Computed values

Task: estimate the r2SCAN+rVV10 result for ordered MoS0.75Se0.5Te0.75 (P3m1).
Answer: ΔEf -0.64 eV atom⁻¹